Calculated properties

DFT-PBEsol gives hexagonal Y3NTe3 (space group P-62m, #189) a volume of 27.2 Å³/atom.